{"formula": "Ag3Pt5", "sg": "Amm2", "case": "on the lattice of Ag3Au5", "xc": "DFT (LDA)", "N(E) within ~0.2 eV of E_F [states/eV per atom]": 0.847}
{"formula": "Au2AgSn2", "sg": "P3m1", "xc": "DFT-PBEsol", "N(E) within ~0.2 eV of E_F [states/eV per atom]": 0.360, "isotropically averaged Drude plasma energy [eV]": 6.432, "intraband plasma energy for polarisation parallel to the basal plane [eV]": 6.851, "bare c-axis plasma frequency ω_p,c [eV]": 5.498, "ρ_0λ averaged over transport directions [10⁻¹⁶ Ω m²]": 12.61, "resistivity–mean free path product in the basal plane [10⁻¹⁶ Ω m²]": 11.29}
{"formula": "Ti3Ru4Pt", "sg": "Pmmm", "xc": "DFT (LDA)", "N(E) within ~0.2 eV of E_F [states/eV per atom]": 0.656}
{"formula": "HfZrMoRh", "sg": "P4mm", "xc": "r2SCAN+SOC", "N(E) within ~0.2 eV of E_F [states/eV per atom]": 0.771, "mean Fermi speed [10⁵ m/s]": 3.443}
{"formula": "B2 PdCu", "sg": "Pm-3m", "case": "-1% biaxial strain in the (111) plane", "xc": "DFT-r2SCAN", "N(E) within ~0.2 eV of E_F [states/eV per atom]": 0.799, "mean Fermi speed [10⁵ m/s]": 3.513, "strain energy E_s [meV atom⁻¹]": 2.802, "mean in-plane stress (negative in compression) [GPa]": -3.467}
{"formula": "Sr2Au3Pb", "sg": "R-3m", "case": "same cell size and shape as Sr2Au3Ge", "xc": "r2SCAN-L", "remark": "doubtful", "N(E) within ~0.2 eV of E_F [states/eV per atom]": 0.401}
{"formula": "Fe2SiGe", "sg": "P4/mmm", "xc": "DFT (LDA)", "N(E) within ~0.2 eV of E_F [states/eV per atom]": 0.319, "mean Fermi speed [10⁵ m/s]": 2.391, "G_VRH [GPa]": 93.15, "Hill-averaged Young's modulus [GPa]": 248.3, "elastic constant C11 [GPa]": 365.4, "elastic constant C12 [GPa]": 228.6}
{"formula": "Zr2MoAu", "sg": "P4/mmm", "case": "under +0.75% shear between [100] and [001]", "xc": "WC", "N(E) within ~0.2 eV of E_F [states/eV per atom]": 0.795, "mean Fermi speed [10⁵ m/s]": 3.950, "strain energy E_s [meV atom⁻¹]": 0.117, "shear component of the stress tensor [GPa]": 0.297}